Calculations on IrIn8Bi2 in P-1 with DFT (r2SCAN) yield a theoretical band gap of 0.00 eV.